Simulation summary

HSE06 run on monoclinic ordered Mg₀.₇₅Zn₀.₂₅GeTe₃ (Pm, No. 6) (remark: doubtful: it includes the strain energy of another functional's geometry) finished: energy relative to the composition-weighted average of MgGeTe₃ and ZnGeTe₃ in their Pm forms = -6.351 meV atom⁻¹
PBE run on MgZnGe2Te6 (Pm) (remark: doubtful: it includes the strain energy of another functional's geometry) finished: energy relative to the composition-weighted average of MgGeTe₃ and ZnGeTe₃ in their Pm forms = 2.261 meV atom⁻¹